Simulation summary

Within r²SCAN on r²SCAN+rVV10 geometries, intact adsorbed AlMe2(OiPr) on F-covered α-cristobalite SiO2(101) (F coverage = 4.9 nm⁻²) (θ = 0.61 nm⁻²) is found to have a vacuum-level shift upon adsorption (vs. the adsorbate-free surface) of -0.87 eV.